Calculated properties

Q: What does r2SCAN+rVV10 give for the (101) surface of AgIn2AsSe2 [I-4m2] (ending in Se over In and, on the other side, ending in In over As)?
A: The mean surface energy is 0.63 J/m² and the mean tensile surface stress averaged over directions is 0.2 N/m.

Q: What does r2SCAN give for a neutral Va_Li center in monoclinic Li6PS5I (4a site (0.2, 0.32, 0.01), Li-rich conditions)?
A: The unrelaxed formation energy is 3.95 eV and the change of net moment is 1 μB.

Q: What does r2SCAN give for the (101) surface plane of Sr2Cu2CoO2S2 [I4/mmm] (outermost layer half a layer of Sr, subsurface O and, on the other side, outermost layer half a layer of Sr, subsurface Cu)?
A: The mean surface energy is 0.91 J/m², the empty surface states below conduction bottom is 0.17 eV and the mean tensile surface stress averaged over directions is 0.5 N/m.

Task: estimate the r2SCAN result for Y on Hf's site next to Y on Hf's site in HfO2 [Pca21] (remark: the host may rearrange around Y_Hf–Y_Hf(+2); the host may rearrange around Y_Hf(+1)).
Answer: binding energy (positive if they attract) (Y_Hf(+1) + Y_Hf(+1) → Y_Hf–Y_Hf(+2)) -0.21 eV